First-principles data

With full matrix elements in PBEsol, on HSE06's bands, we obtain for AgCd$_2$InS$_4$ in #121 a mobility of electrons from a full-matrix-element calculation of 530 cm2/V·s.